CCSD(T) with measured sublimation enthalpies run on the reaction 2 MoOCl3(g) + 2 SiH4(g) → Mo(s) + MoO2Cl2(g) + 2 SiCl2(g) + 4 H2(g) finished: 298 K reaction enthalpy = -0.79 eV